DFT results

BEEF-vdW gives a (100)-oriented Bi2 Rh1 Y1 surface (P4/nmm) (thickness t = 11.3 Å) (remark: doubtful: it includes the strain energy of another functional's geometry) a surface energy γ of 0.64 J/m^2.

r²SCAN gives a (0001)-oriented Mn1 Ni3 surface (P63/mmc) (thickness t = 6.1 Å) a surface energy γ of 2.08 J/m^2.

PET-OMat-S (machine-learned potential) predicts that a (11-20)-oriented Br6 Cs1 Ge1 Sc1 surface (P312) (thickness t = 3.5 Å) has a surface energy γ of 0.10 J/m^2.

OFR2 predicts that a (100)-oriented Al1 Pd2 Sr1 Zn1 surface (I-4m2) (thickness t = 4.2 Å) (remark: doubtful: it includes the strain energy of another functional's geometry) has a surface energy γ of 1.02 J/m^2.

PBEsol gives a (001)-oriented Cr2 Ni1 Pd6 surface (Fmmm) (thickness t = 11.6 Å) (remark: not the ground state) a surface energy γ of 2.05 J/m^2.

PET-OMAD-S (machine-learned potential) gives a (100)-oriented Pd3 Pt1 surface (I4/mmm) (thickness t = 7.8 Å) a surface energy γ of 1.86 J/m^2.

r2SCAN+SOC predicts that the (11-20) surface of BaSr2Mg2In2 (R-3m) (13.0 Å film) (remark: doubtful: it includes the strain energy of another functional's geometry) has a surface energy γ of 0.68 J/m^2.

LDA gives a (110)-oriented Ca1 Mg1 Y1 Zn1 surface (F-43m) (thickness t = 5.2 Å) (remark: doubtful: it includes the strain energy of another functional's geometry) a surface energy γ of 0.73 J/m^2.

HSE06 gives a (010)-oriented ordered Mg0.5Cd0.5Se surface (Cm) (thickness t = 10.6 Å) a surface energy γ of 0.40 J/m^2.

HISS predicts that a (100)-oriented As2 Fe4 Sc1 surface (P42/mnm) (thickness t = 10.4 Å) (remark: doubtful: it includes the strain energy of another functional's geometry) has a surface energy γ of 1.14 J/m^2.

HSE06 gives the (11-20) surface of Ca2BiSb (R3m) (4.9 Å film) (remark: doubtful: it includes the strain energy of another functional's geometry) a surface energy γ of 0.62 J/m^2.

TM predicts that the (11-20) surface of MgHgTe2 (P3m1) (9.2 Å film) has a surface energy γ of 0.25 J/m^2.

PET-MAD-S 1.6 (machine-learned potential) gives the (110) surface of CaYAuSn (F-43m) (7.8 Å film) a surface energy γ of 0.83 J/m^2.

BLYP+D3 predicts that a (100)-oriented surface of AgCuS (silver copper sulfide) (Pnma) (thickness t = 7.9 Å) (remark: doubtful: it includes the strain energy of another functional's geometry) has a surface energy γ of 1.54 J/m^2.

LDA predicts that a (11-20)-oriented Ba1 Cu1 Ge1 Sr1 surface (R3m) (thickness t = 6.5 Å) (remark: doubtful: it includes the strain energy of another functional's geometry) has a surface energy γ of 0.65 J/m^2.

EAM (force field) predicts that a (100)-oriented Ni1 Pt8 surface (I4/mmm) (thickness t = 16.5 Å) has a surface energy γ of 2.54 J/m^2.

SevenNet-0 (machine-learned potential) predicts that the (100) surface of Ag8In (I4/mmm) (4.3 Å film) has a surface energy γ of 0.91 J/m^2.

r2SCAN+SOC gives the (010) surface of In2Ga3P4As (Cm) (6.0 Å film) (remark: doubtful: it includes the strain energy of another functional's geometry) a surface energy γ of 0.80 J/m^2.

HSEsol+SOC predicts that a (001)-oriented surface of LuTaO4 (lutetium tantalate) (C2/m) (thickness t = 13.4 Å) (remark: doubtful: it includes the strain energy of another functional's geometry) has a surface energy γ of 1.28 J/m^2.

r2SCAN+rVV10 gives the (110) surface of GaNbO4 (I41md) (7.0 Å film) a surface energy γ of 1.24 J/m^2.

LDA predicts that the (10-10) surface of U2Co3Si (P63/mmc) (8.7 Å film) (remark: doubtful: it includes the strain energy of another functional's geometry) has a surface energy γ of 2.70 J/m^2.

PBEsol gives the (110) surface of Ca4Mg (I4/m) (6.8 Å film) a surface energy γ of 0.54 J/m^2.

SCAN+rVV10 gives a (110)-oriented Fe2 Mo1 V1 surface (P4/mmm) (thickness t = 7.7 Å) (remark: doubtful: it includes the strain energy of another functional's geometry) a surface energy γ of 3.42 J/m^2.

PBEsol gives a (110)-oriented beta-Sr2GeN2 surface (thickness t = 7.3 Å) a surface energy γ of 0.82 J/m^2.